| formula | case | method | remark | result |
|---|---|---|---|---|
| amorphous oxide of In and Ga in the atomic ratio 1:1 | H atom (neighbours Ga at 1.65 Å (which has 3 O), In at 1.89 Å (4 O); nearest O at 2.80 and 2.82 Å) at an O vacancy holding one H (charge +1; as H on metal; the missing O was bonded to 1 In and 2 Ga; nearest metals Ga at 1.6 Å, In at 2.2 Å, Ga at 2.8 Å, In at 3.4 Å and Ga at 3.6 Å) | LAK on r²SCAN geometries | such values missed their lab check, which had only other elements; a learned potential made the glass; includes a lasting rearrangement of the glass | ²H quadrupolar coupling constant (C_Q) 0.094 MHz; EFG asymmetry parameter η 0.10 |
| Ba-Nb co-doped Pbcn HfO<sub>2</sub> (6.25 cat.% Ba, 12.5 cat.% Nb) | fully relaxed, single Hf<sub>26</sub>Nb<sub>4</sub>Ba<sub>2</sub>O<sub>64</sub> SQS | r²SCAN+rVV10 | not checked against measurements | energy relative to the polar orthorhombic Pca2_1 phase -6.8 meV per formula unit |
| oxygen vacancy near the interface between Al<sub>2</sub>O<sub>3</sub> and In-terminated InP(001) | 0.1 Å into the amorphous Al2O3 from interface 1, the upper cation-terminated (001) face of InP against Al2O3, total charge 0, reaction: the O vacancy + H2 → 2 H on its cations | r²SCAN + harmonic transition-state theory | one path at one site in one model; the products have a lower arrangement; only H's modes are counted; no tunnelling; not checked against measurements | hydrogen/deuterium rate ratio of the back reaction at 125 °C 2.0; hydrogen/deuterium rate ratio of the back reaction at 400 °C 1.7 |
| Y interstitial in a-Ni<sub>55</sub>W<sub>45</sub> | optimized from starting points in the largest free-volume pockets, avg. over sites | RPBE on r²SCAN geometries | not checked against measurements; a learned potential made the glass | solution energy relative to bulk Y 0.72 eV |
| β-Si<sub>3</sub>N<sub>4</sub> | Mg–Ti complex (Mg<sub>Si</sub>–Ti<sub>Si</sub>), total magnetic moment 0 μB for q = -2 and 1 μB for q = -3 | r2SCAN | the pair isn't bound at some charges; such barriers missed their lab check, and real ones can be far lower | E<sub>b</sub>,n (classical, CC diagram, q = -2 before capture) 0.01 eV; Marcus barrier height for electron trapping at the defect with charge -2 0.01 eV |
| amorphous In-Zn oxide (In:Zn = 1:5) | O atom (neighbours Zn at 1.97 Å (which has 4 O), Zn at 2.02 Å (4 O), Zn at 2.02 Å (4 O), In at 2.14 Å (5 O)), defect-free, quenched sample 4, 1 eV broadening, energy scale calibrated to ZnO's measured peak | r²SCAN with a full core hole | not checked against measurements; a learned potential made the glass | peak absorption cross section at the oxygen K edge (1st peak out of 3) 1.01 Mb; O K-edge XANES peak height (absolute cross section, 2nd of 3 peaks) 0.73 Mb; oxygen K-edge X-ray absorption cross section at peak 3 of 3 0.61 Mb |
| AlH(CH<sub>3</sub>)<sub>2</sub> adsorbed on the Al/Ni-terminated (110) surface of NiAl precovered with 1.2 iPr-amd per nm² | 1.64 nm² cell, iPr-amd: N,N'-diisopropylacetamidinate | rev-vdW-DF2 | - | net charge of the adsorbed species by Bader analysis 0.12 e; ΔΦ<sub>ads</sub> 0.14 eV; top harmonic vibrational frequency of the adsorbed species 2991 1/cm |
| Ge vacancy near the interface of pseudomorphic Si on Si0.75Ge0.25(001) | depth 2.1 Å in Si<sub>0.75</sub>Ge<sub>0.25</sub> from interface 1, 4 Si nearest neighbours | TASK | one site in one model; a nearby site is lower; a lower state of another sort isn't counted; the same calculation in HSE06 missed its lab check | 0/-1 CTL relative to the Si<sub>0.75</sub>Ge<sub>0.25</sub> VBM 0.39 eV; -1/-2 CTL relative to the Si<sub>0.75</sub>Ge<sub>0.25</sub> VBM 0.47 eV |